Computed values

compound & symmetry & case & method & remark & result \\
\hline
ZrVIr & Amm2 & - & DFT-r2SCAN & - & density 11.18 g/cm^3; energy above the convex hull of competing phases 77 meV atom⁻¹; cohesive energy per atom 6.48 eV/atom; electronic DOS g(E$_{F}$) 0.59 per eV per atom \\
lead zirconium titanium oxide (Pb$_{4}$Zr$_{3}$TiO$_{12}$) & Pm & (010) surface plane & r2SCAN+rVV10 & from the mean of two faces 1.9 eV apart & semilocal EA 2.94 eV; E$_{vac}$ − E$_{VBM}$ (semilocal DFT) 6.18 eV \\
cesium magnesium iodide (Cs$_{3}$MgI$_{5}$) & I4/mcm & - & DFT-HSE06 & - & computed band gap 4.51 eV \\
thulium iron bromide (Tm$_{2}$Fe$_{2}$Br) & P6$_{3}$/mmc & face: (0 0 1) & a learned potential, on slabs that it relaxed and DFT didn't & - & average surface energy of the equilibrium crystal shape from slabs relaxed with a machine-learned potential rather than DFT 0.88 J m-2; Wulff area fraction of the main facet family from slabs relaxed with a machine-learning potential but not with DFT 54 %; flatness of the Wulff polyhedron based on surface slabs relaxed only with a machine-learned force field 2.63; Wulff shape elongation (MLIP-relaxed slabs, no DFT relaxation) 1; Wulff shape sphericity (MLIP-relaxed slabs, no DFT relaxation) 0.80; Wulff area fraction of {001} from slabs relaxed with a machine-learned potential and not with DFT 54 % \\
HgMnTeO$_{6}$ & P312 & - & DFT-r2SCAN & - & net magnetic moment μ 0.00 μB per atom \\
scandium aluminum oxide (Sc$_{7}$AlO$_{12}$) & R$\bar{3}$ & (11$\bar{2}$0) surface plane & DFT-r2SCAN & may be polar & surface energy γ 1.78 J m-2 \\
erbium nickel germanide (ErNiGe) & P6$_{3}$/mmc & - & a learned potential, on a structure that the potential relaxed and DFT didn't & - & mean atomic volume of the structure optimised with a machine-learned potential and not with DFT 17.50 A^3/atom; MLFF formation energy E$_{form}$ of the MLFF-optimised structure without DFT re-optimisation -0.816 eV/atom; ML-potential decomposition energy (negative if stable, structure relaxed by the potential and not by DFT) 49 meV atom⁻¹ \\
RbCuSe & Cmcm & - & r2SCAN+rVV10 & - & ΔH$_{f}$ -0.79 eV/atom \\
La(CO$_{3}$)F & P$\bar{6}$2c & - & DFT-r2SCAN & - & rigidity modulus 46 GPa; tensile modulus 120 GPa \\
lanthanum yttrium bismuth oxide (La$_{6}$YBiO$_{12}$) & R$\bar{3}$ & - & r2SCAN+rVV10 & - & ΔH$_{f}$ -3.43 eV/atom \\
calcite-type InBO$_{3}$ & R$\bar{3}$c & - & DFT-HSE06 & - & computed direct gap E$_{g}$^dir 5.21 eV; density 5.50 g/cm^3; energy above the convex hull of competing phases -81 meV atom⁻¹ \\
strontium oxide (Sr$_{8}$O$_{7}$) & Fm$\bar{3}$m & - & DFT-r2SCAN & - & volume 18.9 A^3/atom \\